First-principles data

DFT (r2SCAN) predicts that a sheet of Hf2Te2P (on the lattice of Ti2Te2P) has a mean NN distance of 2.680 Å, a thickness between the outermost atoms of 6.770 Å and an average nearest-neighbor distance at the 6-coordinate Hf site of 2.708 Å.